Computed values

compound; system; theory; remark; result
am-In2O3; "hydroxyl's O at interstitial H (charge -1; with two electrons trapped on metals)"; LAK ΔSCF on r²SCAN geometries; "a learned potential made the glass; most sites may ionize in a larger cell; some sites aren't minima in HSE06; most sites include a lasting rearrangement of the glass; most sites are probably less stable than at charge +1"; scatter (1σ) of the core-level O 1s binding-energy shift (over 35 sites) 0.39 eV
amorphous indium gallium oxide with an atomic In:Ga ratio of 3:1; O atom (of those within 4 Å) whose 1s level changes most at an O vacancy holding one H (charge +1); HSE06 ΔSCF on r²SCAN geometries; "not checked against measurements; a learned potential made the glass; some sites aren't minima in HSE06; some sites include a lasting rearrangement of the glass"; scatter (1σ) of the core-level O 1s binding-energy shift (over 24 sites) 0.36 eV